| Compound | Symmetry | System | Method | Net moment [μB/atom] |
|---|---|---|---|---|
| Fe2Si | P-62m | - | r2SCAN | 1.43 |
| Fe₃Ga₂ | R-3m, #166 | (10-11) facet, 6.7 Å slab | r2SCAN | 1.58 |
| RhPt₂Ni₅ | I4/mmm, #139 | - | LDA | 0.40 |
| Ti₄IrCu | - | (110) slab, approx. thickness 8 Å, Li instead of the outermost Cu | r2SCAN | 0.34 |
| FeIr₅ | Cm, #8 | (010) facet, 5.4 Å slab | r2SCAN | 0.77 |
| Fe₂PtNi | I4/mmm, #139 | (100) facet, 3.6 Å slab | PBEsol+SOC | 1.81 |
| Sc₂IrCo | Fm-3m, #225 | (110) facet, 4.4 Å slab | HSE06 | 0.43 |
| CeTiGe | P4/nmm, #129 | (100) facet, 10.0 Å slab | LDA | 0.00 |
| GdCo2B2 | - | (101) film, about 10 Å thick, with Ir for the outermost Co | HSE06 | 1.44 |
| Ga3Fe5N | I4mm | - | r2SCAN | 1.08 |
| Ti₄Fe₂As₃ | Amm2, #38 | - | r2SCAN+rVV10 | 0.45 |
| CeBr₃ | P6₃/m, #176 | - | PBEsol+SOC | 0.23 |